First-principles data

Compound; System; Method; Remark; Initial-state Zn 1s binding-energy shift (relative to its element's mean in the defect-free film) [eV]; Initial-state Zn 1s binding-energy shift (relative to the same atom without the defect) [eV]
a-InGaZnO₄ (cooling rate 3 K/ps); "Zn atom (bonded to 4 O; to 5 O without the defect; 2.53 Å from the defect) at an O vacancy (charge +2; the missing O was bonded to 1 In, 1 Ga and 2 Zn; nearest metals Ga at 1.9 Å, In at 2.1 Å, Zn at 2.5 Å, Zn at 2.5 Å and In at 3.7 Å)"; DFT-r2SCAN; "not checked against measurements; a learned potential made the glass; without the cell's charged background, about 0.2 eV higher per unit of positive charge; with the core hole its sign may differ"; 0.37; 0.31